DFT results

1. SrAg₂F₈ (No. 97): DFT (r2SCAN) E_f -2.05 eV per atom
2. Mg₃Ni₅O₈ (No. 166), temperature: 600 K: r2SCAN+U median MFP of heat-carrying phonons 33 nm, median group velocity vg of the heat carriers 4.3 km s⁻¹, median lifetime of the phonons responsible for heat conduction 8.2 ps
3. lanthanum pyrosilicate (No. 14), hole carriers: r2SCAN + spin-orbit coupling thermopower at 600 K for a doping level of 1e+18 cm⁻³ 783 μV/K, thermopower at 600 K for a doping level of 1e+19 cm⁻³ 584 μV/K, thermopower at 600 K for a doping level of 1e+20 cm⁻³ 388 μV/K, thermopower at 600 K for a doping level of 1e+21 cm⁻³ 206 μV/K
4. niobium(II) sulfide (No. 187), Nb 3d core level, reference: niobium, in space group 229: DFT (r2SCAN) binding energy relative to the Fermi level 203.77 eV, shift in binding energy 1.47 eV, initial-state term of the binding energy shift ΔEB 1.73 eV, final-state part of the XPS binding energy shift -0.25 eV
5. Pd₂Sn (No. 62), temperature: 300 K: DFT (r2SCAN) (remark: metallic, and in good metals electrons carry most of the heat; the lattice part leaves out scattering by electrons, so may be too high) electron thermal conductivity ke at 300 K (WF law) 38 W/m-K, intragranular κ_lat along the a axis (grain size 100 nm) 0.76 W/m-K, b-axis lattice thermal conductivity of a single 100 nm grain 0.97 W/m-K, single-grain lattice thermal conductivity κl (c axis, 100 nm grain) 1.0 W/m-K
6. La5O2NS4 (C2/m), at 600 K: DFT (r2SCAN) a-axis lattice thermal conductivity 1.5 W/m-K, LTC along the b-axis 2.2 W/m-K, lattice thermal conductivity along the c axis 1.1 W/m-K
7. BiBO3 (P21/c): DFT (r2SCAN) (remark: without LO-TO splitting) ω_max(Γ) 1271 cm^-1
8. LuBiO4 (P2/c), electrons: HSE06 + spin-orbit coupling thermopower at 300 K for a doping level of 1e+18 cm⁻³ -362 μV/K, thermopower at 300 K for a doping level of 1e+19 cm⁻³ -176 μV/K, thermopower at 300 K for a doping level of 1e+20 cm⁻³ -52 μV/K
9. ordered GaSb₀.₁₂₅As₀.₈₇₅ (No. 216): HSE06 + spin-orbit coupling ni(600 K) 2.1e+15 cm⁻³, ni(900 K) 6.5e+16 cm⁻³
10. α-dibarium pyrophosphate, temperature: 300 K: DFT (r2SCAN) median MFP of heat-carrying phonons 17 nm, median group velocity vg of the heat carriers 2.3 km s⁻¹, median lifetime of the phonons responsible for heat conduction 6.3 ps
11. La₂Ti₃O₉ (No. 12), hole carriers: HSE06 + spin-orbit coupling peak thermoelectric power factor per relaxation time at 300 K 24 ×10¹⁰ W/(m K² s), peak thermoelectric power factor per relaxation time at 600 K 40 ×10¹⁰ W/(m K² s), peak thermoelectric power factor per relaxation time at 900 K 48 ×10¹⁰ W/(m K² s)
12. Cs3SbO3 (P213): r2SCAN and r2SCAN+rVV10 largest component of the Pockels tensor 0.12 pm/V, largest EO figure of merit n³r 0.71 pm/V, largest electro-optic n³r normalised to the permittivity along the field 0.09 pm/V, refr. index 1.808